Simulation summary

Compound, Space group, Method, Remark, Magnetic moment [μB/atom]
Ir3Sc4Tl2, "I4/mmm, No. 139", r²SCAN, -, 0.00
CrLi16Ni4O32P7, "P1, No. 1", r2SCAN+U, the magnetic order is undecided, 0.05